DFT results

With PET-MAD-S 1.6 (machine-learned potential), we obtain for a neutral vacancy on the Zr sublattice in C15 ZrZn₂ (24-atom cell, Zr-rich) a ΔEf of 2.36 eV. Calculations on a neutral O vacancy (next to 1 Ge, 1 Hf and 1 Ti) in HfTiGe2O8 [Immm] (36-atom cell, from the pure elements) with DFT (r2SCAN) yield a ΔEf of 5.12 eV.